Computed values

r2SCAN meta-GGA predicts that Sn2In5 [No. 12] has a density of states at the Fermi energy including spin-orbit interaction of 0.40 per eV per atom.

r2SCAN+rVV10 gives RuCs2Br2F4 [No. 69] a splitting between the top valence band and the next same-spin band of 0.59 eV.